r2SCAN run on (100)-oriented Cd2OSe surface [No. 62], 6.0 Å film finished: average nearest-neighbour interatomic distance = 2.273 Å, vertical distance between the film's topmost and bottommost nuclei = 3.685 Å, minimum atomic pair distance r_min = 2.114 Å
r2SCAN run on Cs2CdAsH [P21/m] finished: orientationally averaged effective hole mass (harmonic average) = 2.988 m0
vdW-DF3-opt2 run on (11-20)-oriented PdSr2Zn surface [No. 160], 8.8 Å film finished: average DOS within approximately ±0.2 eV of the Fermi level = 0.559 states/eV per atom
PBEsol+DMFT run on WCr [Imma] finished: calculated energy gap = 0.0 eV
r2SCAN+rVV10 run on Nb2O5 [No. 2], Ni_Nb defect, 1 in 8 (remark: doubtful: it includes the strain energy of another functional's geometry) finished: energy of substitution = 10.3 eV
PET-OMat-S+D3(BJ) (machine-learned potential) run on BaNiO2 [No. 152] finished: VRH shear modulus G = 17.57 GPa, E_VRH = 49.27 GPa, elastic stiffness c11 = 99.64 GPa, elastic stiffness c12 = 85.94 GPa, elastic stiffness c13 = 66.15 GPa, elastic stiffness c33 = 121.8 GPa
PBEsol run on CV2 [No. 164], Fe_V defect, 1 in 18 finished: average DOS within approximately ±0.4 eV of the Fermi level = 0.628 states/eV per atom
r2SCAN+SOC run on LuPtSn [P-62m], (10-10) surface, 12.8 Å film finished: work function = 3.6 eV